We ran r²SCAN with spin–orbit coupling on hole-type charge carriers in α-distrontium diphosphate and found that its highest power factor over relaxation time (300 K) is 7.7 ×10¹⁰ W/(m K² s), its highest power factor over relaxation time (600 K) is 12 ×10¹⁰ W/(m K² s) and its highest power factor over relaxation time (900 K) is 15 ×10¹⁰ W/(m K² s).